Computed values

Crystal & Space group & Case & Method & Remark & Result \\
\hline
MgBe$_{2}$P$_{2}$ & P$\bar{3}$m1 & electron carriers & HSE06 + SOC & - & Seebeck coefficient S at T = 600 K and doping concentration 1e+18 cm⁻³ -494 μV K⁻¹; Seebeck coefficient S at T = 600 K and doping concentration 1e+19 cm⁻³ -298 μV K⁻¹; Seebeck coefficient S at T = 600 K and doping concentration 1e+20 cm⁻³ -124 μV K⁻¹ \\
CoZr$_{6}$Cl$_{15}$ & Im$\bar{3}$m & - & r2SCAN meta-GGA & - & volume 24.6 Å3/atom \\
Ca$_{3}$YRhO$_{6}$ & R$\bar{3}$c & - & r2SCAN meta-GGA & - & specific isochoric heat capacity c$_{v}$ at T = 298 K 0.546 J/(g K) \\
barium iron niobate & P6$_{3}$/mmc & at 600 K & r2SCAN+U & - & κ$_{L}$ along a in a single 100 nm grain 1.8 W/(m·K); phonon thermal conductivity in the b direction inside one 100 nm grain 1.8 W/(m·K); single-grain lattice thermal conductivity κ$_{l}$ (c axis, 100 nm grain) 1.7 W/(m·K) \\
SrIn$_{2}$As$_{2}$ & P6$_{3}$/mmc & at 300 K & r2SCAN+rVV10 & - & lattice thermal conductivity along the a axis 5.9 W/(m·K); lattice thermal conductivity κ$_{l}$ in the b direction 5.9 W/(m·K); lattice thermal conductivity along the c axis 4.3 W/(m·K) \\
La4PtO7 & C2/m & - & r2SCAN meta-GGA & has imaginary modes & high-frequency dielectric constant ε$_{∞}$ 5.08; optical refractive index 2.25; birefringence δ 0.199; normal-incidence reflectance below the band gap 0.148; high-frequency polarizability α$_{∞}$ 25.7 Å³ per formula unit; highest longitudinal-optic (LO) polar mode frequency 673 1/cm \\
NaCl-type tin arsenide & - & - & r2SCAN meta-GGA & - & vibrational free energy F$_{vib}$ at T = 50 K 19 meV/atom; vibrational free energy F$_{vib}$ at T = 100 K 13 meV/atom; vibrational free energy F$_{vib}$ at T = 200 K -13 meV/atom; vibrational free energy F$_{vib}$ at T = 298 K -52 meV/atom; vibrational free energy F$_{vib}$ at T = 600 K -214 meV/atom; vibrational free energy F$_{vib}$ at T = 1000 K -490 meV/atom \\
tetragonal magnesium hydride & - & - & r2SCAN meta-GGA & - & electron Fröhlich coupling constant 1.24; conduction-band polaron binding energy 176 meV; polaronic electron mass 0.64 m_e; Fröhlich α (holes) 2.73; polaron binding energy for holes 400 meV; average longitudinal optical (LO) phonon energy 140 meV \\
Ge$_{2}$ON$_{2}$ & Imm2 & - & r2SCAN meta-GGA & - & elastic modulus c$_{11}$ 354 GPa; elastic modulus c$_{12}$ 1.9 GPa; elastic modulus c$_{13}$ 45.2 GPa; elastic modulus c$_{22}$ 177 GPa; elastic modulus c$_{23}$ 41.4 GPa; elastic modulus c$_{33}$ 109 GPa \\
nevskite (bismuth monoselenide) & P$\bar{3}$m1 & Bi 4f XPS peak, reference: bismuth, in space group 166 & r2SCAN meta-GGA & - & core-level binding energy referenced to the Fermi level 157.68 eV; core-level ΔE$_{b}$ 0.68 eV; initial-state shift 0.67 eV; screening contribution to ΔE$_{B}$ 0.01 eV \\
Pd$_{2}$AgZn & P4/mmm & - & r2SCAN meta-GGA & - & critical temperature T$_{c}$ (Coulomb pseudopotential μ* = 0.10) 0.00 K; critical temperature T$_{c}$ (Coulomb pseudopotential μ* = 0.16) 0.00 K \\
LuNiSi$_{2}$ & Cmcm & - & r2SCAN meta-GGA & - & a-axis resistivity at room temperature 15 uOhm cm; b-axis resistivity at room temperature 30 uOhm cm; ρ (I ∥ c) at room temperature 14 uOhm cm \\
La$_{2}$FeSbO$_{7}$ & Imma & at 300 K & r2SCAN+U & - & frequency ω at which the normalized cumulative κ$_{L}$ reaches 50% 63 1/cm; frequency ω at which the normalized cumulative κ$_{L}$ reaches 90% 246 1/cm \\
stannite CuZn$_{2}$InS$_{4}$ & - & - & r2SCAN meta-GGA & - & conduction band edge slope dE_c/dT at room temperature with fixed lattice parameters -0.19 meV/K; zero-point renormalization of the conduction band minimum at fixed lattice parameters -38 meV; conduction band edge shift at room temperature (fixed lattice) -77 meV \\
Ni4Ta2O9 & P-3c1 & - & r2SCAN+U & - & √⟨u²⟩ per Cartesian component for Ni at 0 K 0.039 Å; √⟨u²⟩ per Cartesian component for Ta at 0 K 0.028 Å; √⟨u²⟩ per Cartesian component for O at 0 K 0.053 Å \\
AlCr$_{5}$S$_{8}$ & F$\bar{4}$3m & - & r2SCAN meta-GGA & - & computed VBM–CBM gap 0.57 eV \\
ilmenite-type MgSnO3 & R-3 & at 600 K & r2SCAN meta-GGA & - & frequency ω at which the normalized cumulative κ$_{L}$ reaches 50% 74 1/cm; frequency ω at which the normalized cumulative κ$_{L}$ reaches 90% 239 1/cm \\
ceria (CeO2) & Fm-3m & O 1s core level, reference: IrO2, in space group 136 & r2SCAN meta-GGA & - & VBM-referenced binding energy (BE) 526.99 eV; core-level ΔE$_{b}$ -3.01 eV; initial-state shift -3.66 eV; screening contribution to ΔE$_{B}$ 0.64 eV \\
Ba2IrO4 & I41/acd & - & r2SCAN meta-GGA & - & first moment of the normalized phonon density of states 252 1/cm; equivalent Debye temperature for the first phonon frequency moment 484 K; largest gap in the vibrational density of states (VDOS) 53 1/cm; zero-point vibrational energy (ZPVE) 46.9 meV/atom; specific isochoric heat capacity c$_{v}$ at T = 298 K 0.283 J/(g K) \\
Mo$_{2}$TeS$_{3}$ & P3m1 & - & r2SCAN+rVV10 and r2SCAN & - & largest squared electromechanical coupling factor for thickness-shear vibration 1.2 %; maximum e$_{31}$,f of a clamped film 0.08 C/m2; largest piezoelectric energy harvesting (PEH) figure of merit 0.04 GPa \\
κ-Ga2O3 & Pna21 & at 600 K & r2SCAN meta-GGA & - & median free path of the heat carriers 8.9 nm; median v$_{g}$ (heat carriers) 3.1 km/s; median phonon scattering time for heat-carrying modes 2.5 ps \\
Ba$_{2}$SrIrO$_{6}$ & Fm$\bar{3}$m & - & r2SCAN meta-GGA & - & Ir-projected spin moment magnitude from a calculation with spin-orbit coupling 1.10 μ_B; O-projected spin moment magnitude from a calculation with spin-orbit coupling 0.15 μ_B \\
lithium indium diphosphate & P2$_{1}$ & - & r2SCAN meta-GGA & - & elastic modulus c$_{44}$ 49.0 GPa; elastic modulus c$_{55}$ 35.0 GPa; elastic modulus c$_{66}$ 55.4 GPa; elastic modulus c$_{15}$ -25.6 GPa; elastic modulus c$_{25}$ -23.4 GPa; elastic modulus c$_{35}$ -20.7 GPa \\
CaCoSi2O6 & C2/c & at 600 K & r2SCAN+U & - & κ$_{L}$ along a in a single 100 nm grain 2.7 W/(m·K); phonon thermal conductivity in the b direction inside one 100 nm grain 2.4 W/(m·K); single-grain lattice thermal conductivity κ$_{l}$ (c axis, 100 nm grain) 4.7 W/(m·K) \\